Calculated properties

ordered CdSe₀.₅S₀.₂₅Te₀.₂₅ (Pm) / revTPSS / mixing energy relative to Cd₄Se₃Te and Cd₄S₃Te in the Pm structure 4.509 meV/atom